[PBEsol with a finer k-mesh on r2SCAN+rVV10 geometries] ferroelectric o-phase (Pca21) Hf0.5Zr0.5O2 (001) layer between two grounded Ru (0001) contacts, 8 cation planes thick, ordered alloy, hcp Ru strained to fit the film, abrupt single-domain model, polarization counted from cubic fluorite, polarized from bottom to top, with one O vacancy in the outermost layer at the top interface, one per 79 Å², neutral cell (remark: not checked against measurements; the electrode is strained by up to 5.9%): vacancy formation energy E_f (O2 reference at 0 K, no correction) = 3.79 eV
[HSE] wurtzite gallium mononitride, K_Ga, charge +1, spin 3/2, about Cs symmetry, nucleus: Ga with 4 N at 1.93 to 1.95 Å, 1.95 Å from the atom with the most spin (remark: a state with opposed spins is lower; the ground state is unsure; the isotropic part lacks core polarization): Fermi contact term for ⁶⁹Ga = -29.7 MHz, b(⁶⁹Ga) (axial hf term, A∥ = a + 2b) = -0.36 MHz
[LAK on r2SCAN geometries] amorphous Ga-Zn-O with Ga:Zn = 5:1, O atom (bonded to 3 Ga; 3.76 Å from the defect) at interstitial H (charge -1; as a hydroxyl; nearest metals Ga at 2.4 Å, Ga at 2.6 Å, Zn at 2.7 Å, Ga at 3.0 Å and Ga at 3.2 Å) (remark: such values missed their lab check; a learned potential made the glass; metals trap two of the electrons; includes a lasting rearrangement of the glass): oxygen-17 quadrupolar coupling C_Q = -4.89 MHz
[DD-RSH-CAM] rhombohedral lanthanum aluminium oxide, In_Al: distance between In and its nearest neighbor O in the +1 charge state = 2.05 Å, indium displacement from the lattice site in the +1 charge state = 0.04 Å, distance between In and its nearest neighbor O in the 0 charge state = 2.06 Å, indium displacement from the lattice site in the 0 charge state = 0.00 Å